DFT results

Hf3Ti3O (Cm) by LAK (remark: doubtful: it includes the strain energy of another functional's geometry) → energy of formation -0.83 eV/atom
WP, (100)-oriented film, approximately 9 Å thick, with Sb on the outermost P sites by AM05 → density of states within about 0.2 eV of the Fermi level 0.624 states/eV per atom
CoNi6 (C2/m), (100) surface, 5.0 Å film by r2SCAN → net moment 0.92 μB/atom
MoWS2Te2 (P-6m2) by HSE06 → theoretical gap between filled and empty levels 0.122 eV
ScNbS2Se2 (P3m1), neutral S interstitial, 24-atom cell by PBE+D3(BJ) → largest shift of a host atom 1.171 Å
ScAu2 (I4/mmm), (100) surface, 7.0 Å film by PBEsol → density of states within about 0.2 eV of the Fermi level 0.518 states/eV per atom
Hf3ZrCN (Amm2) by PBEsol → lowest optical phonon at the zone centre (negative if imaginary) 49.80 cm⁻¹
hexagonal Rb3Sb (P6_3/mmc), (0001) face, slab thickness = 5.6 Å by PBEsol → surface energy 0.17 J/m2